With DFT (r2SCAN), we obtain for hexagonal Al<sub>6</sub>Fe<sub>2</sub>Si<sub>3</sub>Sr (P6/mmm) an energy of formation of -0.3 eV per atom.